{"formula": "clean Si(001)-(2×1) apart from the reaction site", "case": "reaction BH* → B* + H* (decomposition of an adsorbed fragment; the group's H moves to a surface Si atom that is bonded to its site) bridging neighbouring atoms of two dimers in one row (Si and Si), 2.36 nm² cell", "xc": "rev-vdW-DF2//r2SCAN+rVV10", "remark": "r2SCAN+rVV10 missed its lab check on barriers; a higher saddle may lie on the way; a spin crossing wasn't calculated; a state with two lone dangling bonds may have a lower, spin-polarized form; its electronic state is in doubt; the surface rearranged as it relaxed", "activation energy Ea [eV]": 1.89, "activation energy of the reverse reaction [eV]": 1.35}
{"formula": "a-SiO2 (4.1 OH/nm²)", "case": "reaction O-H* + MoOF4 → O-MoOF3* + HF, 1.45 nm² cell", "xc": "optB88-vdW//r2SCAN+rVV10", "remark": "r2SCAN+rVV10 missed its lab check on barriers; one patch of a glass that a learned potential made; the slab has a lower form", "activation barrier relative to the adsorbed state [eV]": 0.44, "ETS − E(separated reactants) [eV]": -0.54}